At the DD-PBE0 level, N on O's site in amorphous InGaZnO4 (cooled at 270 K/ps) (at an O site originally bonded to Ga at 1.84 Å, Zn at 2.05 Å, In at 2.14 Å, Zn at 2.18 Å) (remark: a learned potential made the glass; not checked against measurements, and a related check on crystals missed; a single hole may be bound too weakly; one site in one model) shows an effective U parameter (correlation energy) of 0.25 eV.
At the transition-state theory on rev-vdW-DF2//r2SCAN+rVV10 level, Mo(C6H6)2 adsorbed on a full inhibitor layer of acetic acid (bound by AcOH → C2H3O* + O* + ½ H2; 3.9 per nm²), less one molecule per cell, on clean Mo(110) (at a gas pressure of 10 Pa, in a 1.54 nm² simulation cell) (remark: not checked against measurements; a structure isn't fully relaxed; with estimated vibrations) shows a log10(equilibrium coverage) of the molecularly adsorbed species at 250 °C, as a fraction of sites and with reactions neglected of -3.8.
At the rev-vdW-DF2//r2SCAN+rVV10 level, the reaction OH* + OctSH → C8H17S* + H2O (OctSH = 1-octanethiol) on methylated a-SiO2 representing SiOCH, with surface densities of 2.8 nm⁻² for Si-CH3 and 1.4 nm⁻² for OH (in-plane cell area 2.90 nm²) (remark: not checked against measurements; one patch of a glass that a learned potential made; the slab may have a lower form) shows a reaction energy with the products still adsorbed, referenced to the separated reactants of -0.01 eV, an overall reaction energy, separated reactants to separated products of 0.12 eV and a desorption energy E_des of the gas-phase product of 0.13 eV.
At the harmonic transition-state theory on optB88-vdW//rev-vdW-DF2 level, the reaction AlI3* → AlI2* + I* on Al/Ir-terminated IrAl(110) (remark: the same calculation in rev-vdW-DF2 missed its lab check on barriers; it probably has a faster way to split) shows a log10 of the forward rate constant in s⁻¹ at 200 °C of 11.8, a log10 of the forward rate constant in s⁻¹ at 300 °C of 11.9, a log10 of the forward rate constant in s⁻¹ at 400 °C of 12.0, a log10 of the reverse rate constant in s⁻¹ at 300 °C, per site at unit coverages of 12.1 and a log10 of the reactive sticking probability at 300 °C of 0.0.
According to harmonic transition-state theory on r2SCAN+rVV10//rev-vdW-DF2, CHOH(ads) → CH(ads) + OH(ads) on C49-TiSi2(021) (Si termination, a < c < b) (remark: the same calculation in rev-vdW-DF2 missed its lab check on barriers) has a log10 of the forward rate constant in s⁻¹ at 200 °C of 6.5, a log10 of the forward rate constant in s⁻¹ at 300 °C of 7.7, a log10 of the forward rate constant in s⁻¹ at 400 °C of 8.5 and a log10 of the reverse rate constant in s⁻¹ at 300 °C, per site at unit coverages of -14.3.
At the PBE0-D3(BJ)//ωB97X-D3(BJ) level, dissociative electron ionisation of an isolated GeH2Cl molecule giving neutral GeH2, Cl⁺ and 2 outgoing electrons (remark: not checked against measurements) shows a thermodynamic energy threshold E_thr at 0 K of 16.12 eV.
At the r2SCAN+rVV10 level, anatase TiO2:Sb,N (2 Sb replacing Ti, 2 N replacing O, 8-formula-unit cell) (stress-free orthorhombic cell (Pmm2), most stable ordering examined) (remark: not checked against measurements) shows an effective coordination number (ECN) of antimony of 5.9, a largest antimony shift from the ideal position of 0.02 angstrom, a largest nitrogen shift from the ideal position of 0.12 angstrom and a largest oxygen shift from the ideal position of 0.17 angstrom.
At the r2SCAN on HSE06 geometries level, Ti on In's site next to interstitial O in bixbyite In2O3 (space group Ia-3) (charge 0, spin 1/2, on the In site with 6 O at a mean 2.19 Å, about C1 symmetry, nucleus: O with 1 Ti at 1.95 Å, 1 O at 2.04 Å and 2 In at 2.12 to 2.23 Å, 2.04 Å from the atom with the most spin) (remark: this charge is never the stable one; in a test radical the isotropic part was over 25% off the all-electron value) shows a ¹⁷O isotropic hyperfine coupling constant of -92.7 MHz and a uniaxial hyperfine constant b of the oxygen-17 nucleus (A∥ = a + 2b) of -72.7 MHz.
At the rev-vdW-DF2 level, the reaction CHNH* → HCN* + H* on Si-terminated tetragonal MoSi2(112) shows a TS N···H distance (bond cleavage) of 1.50 angstrom, a ν_imag of the transition state (magnitude, slab frozen) of 1249 cm-1, a net Bader charge on the adsorbate in the activated complex of -1.42 e and a zero-point energy contribution to the forward activation barrier of -0.17 eV.
At the r2SCAN+rVV10 level, the reaction N-H* + Hf(NEtMe)4 → N-Hf(NEtMe)3* + HNEtMe (Hf(NEtMe)4 = tetrakis(ethylmethylamido)hafnium) on amorphous Si3N4 with 4.3×10¹⁴ cm⁻² NH2 and 4.3×10¹⁴ cm⁻² NH (in-plane cell area 2.33 nm²) (remark: this method missed its lab check on barriers; its edge-sharing tetrahedra may be unusually reactive; one patch of a glass that a learned potential made; the slab has a lower form) shows a ΔE‡ (from the adsorbed state) of 0.48 eV and an apparent activation energy relative to the separated reactants of -0.77 eV.
According to r2SCAN on r2SCAN+rVV10 geometries, a Cl atom (bonded to Si of the surface) of reacted ClF3 (split into Cl (on Si) and 3 × F (on Si)) on Si(100)-(2×1) slab with one OH at the same end of every dimer in a row and one H at the opposite end (θ = 0.85 nm⁻²) (remark: other products may be lower) has an atoms-in-molecules (AIM) charge on Cl in the ground state of -0.73 e, a q_Bader(Cl) with the core hole (hole charge included) of 0.03 e and a gain in QTAIM electron population of the adsorbate due to the core hole (exaggerates the charge transfer) of 0.23.
According to r2SCAN on HSE06 geometries, Mg on Hf's site next to a vacancy of O in monoclinic HfO2 (space group P21/c) (charge +1, spin 1/2, on the O site with 3 Hf at a mean 2.08 Å, about C1 symmetry, nucleus: Hf with 7 O at 2.04 to 2.26 Å, 4.62 Å from the atom with the most spin) (remark: this charge is never the stable one) has a Voronoi spin population of the atom of 0.002 electrons.
At the hybrid DFT (HSE06) level, MgAg2Zn (space group Fm-3m, #225) (r2SCAN-relaxed structure) shows a ⟨vF⟩ of 15.8 ×10⁵ m/s.
At the hybrid DFT (HSE06) level, polar orthorhombic (Pca21) Hf0.5Zr0.5O2 with Y on 12.5% of the cation sites, Ge on 6.25% of the cation sites and compensating vacancies on 3.12% of the O sites (stress-free, one quasi-random Hf13Zr13Y4Ge2O62 cell) (remark: not checked against measurements) shows a Hill bulk modulus, BH of 181 GPa and a VRH shear modulus of 86 GPa.
According to PBEsol ΔSCF on r2SCAN+rVV10 geometries, a Cl atom (in Cl3Si; bonded to Si; Cl-Si 1.98 Å; one of 2 alike) of reacted SiCl4 (split into Cl3Si (on F) and Cl (on Al)) on AlN(0001), with three F for every four top Al atoms (coverage 1.00 per nm²) (remark: its lab check passed, but had no case like this; the slab has an unscreened polarization field; the slab's own field lowers the top's lines by roughly 0.55 eV against the substrate's; other products may be lower) has a BE(Cl 2p3/2) relative to E_vac of the surface prior to adsorption (single-line experimental calibration) of 206.81 eV.
According to RPA@PBEsol//r2SCAN+rVV10, GaMe3 adsorbed on amorphous Al2O3 with 7.2 OH per nm² (coverage 0.90 × 10¹⁴ cm⁻², molecular state) (remark: not checked against measurements; one small patch, and a learned potential made the glass; the surface is metastable, as it has a lower form; a bond of the surface opens) has an energy of adsorption, negative when adsorption is favorable of -1.10 eV.
According to r2SCAN + Landauer transport, the hcp Ru(0001) / Al3-terminated C15 Al2La(111) junction (listed from the bottom up, matched at 13:3 surface cells, strained by up to 1.1%, each crystal's close-packed rows turned from the last one's by 16°) (remark: this method missed its lab check on sharp joins of pure metals; an idealized interface) has a RA of 2.97 fΩ m², a mean reflection coefficient for electrons arriving from the bottom Ru layer of 86.2 %, a ⟨R⟩ from the top Al2La side of 50.5 % and a G/A (Landauer) of 0.2301 ×10¹⁵ S/m².
At the hybrid DFT (HSE06) level, Al on S's site in free-standing monolayer 1T-SnS2 (remark: the same atoms are lower as another defect; not checked against measurements) shows a formation energy when neutral (from fcc Al and α-S) of 3.19 eV.
At the rev-vdW-DF2 level, CH2N adsorbed on the Ni (111) facet shows a nearest-neighbour C_ads–Ni_surf distance of 2.10 angstrom, a nearest-neighbour N_ads–Ni_surf distance of 1.84 angstrom, a r_max(C–H), adsorbate-internal bonds of 1.10 angstrom and a length of the C–N bond in the adsorbed state of 1.34 angstrom.
At the DFT (LDA) level, Cd-substituted m-phase ZrO2 (P21/c) with a Cd cation fraction of 9.38% and a compensating O-vacancy fraction of 4.69% (fully relaxed Zr29Cd3O61 supercell, one special quasi-random structure) shows a direction-averaged clamped-strain static permittivity of 19.6, a lowest principal static dielectric constant at constant strain of 17.2, an intermediate principal static dielectric constant (strain-clamped) of 20.1 and an ε_max^S (static, largest principal value) of 21.7.
At the harmonic transition-state theory on RPBE//rev-vdW-DF2 level, the reaction CH2CH(CH2)O* + O* → CH2CH(CH)O* + OH* on Ir(211) shows a log10 of the forward rate constant in s⁻¹ at 200 °C, per site at unit coverages of -6.4, a log10 of the forward rate constant in s⁻¹ at 300 °C, per site at unit coverages of -3.0, a log10 of the forward rate constant in s⁻¹ at 400 °C, per site at unit coverages of -0.6 and a log10 of the reverse rate constant in s⁻¹ at 300 °C, per site at unit coverages of 0.6.
According to r2SCAN-D4//ωB97X-D3(BJ), the post-reactive complex for NbBr5 + Zn(C2H5)2 → Nb(C2H5)Br4 + Zn(C2H5)Br (ligand exchange, gas phase) (S = 0) (remark: not checked against measurements) has a relative enthalpy at 298 K (vs. separated reactants) of -104.7 kJ mol⁻¹.
According to optB88-vdW//rev-vdW-DF2, Cp adsorbed on Al/Ni-terminated NiAl(110) precovered with 6.4 Al(CH3) per nm² (slab cell with a surface area of 0.94 nm²) (remark: the same calculation in rev-vdW-DF2 missed its lab check on clean surfaces; it binds differently on the clean surface) has a ΔE_ads relative to the clean surface (positive = weaker adsorption) of 1.46 eV.
At the rev-vdW-DF2//r2SCAN+rVV10 level, the removal of one surface atom as Cu(g) on initially unpassivated copper (110) surface with bromine adsorbed to an areal density of 1.4 atoms/nm² (0.72 nm² slab cell) (remark: not checked against measurements; an upper bound) shows an E_removal (easiest site found, any ligands from the surface) of 3.85 eV.